Computed values

With DFT (r2SCAN), we obtain for GaN:Cl (P63mc, [Cl] = 2.7×10²¹ cm⁻³, 6.25% of N sites) (periodic dopants in the neutral charge state, lattice vectors of the r2SCAN-relaxed undoped host, spin-orbit effects omitted) (remark: not checked against measurements; the structure may be peculiar to so small a cell; its carriers are neither clearly free nor bound) a shift of the valence band maximum on doping, referenced to the host atomic cores of -0.166 eV, an unfolded spectral weight of the valence band maximum of 93 % and a Cl share of the VB edge of 2.2 %.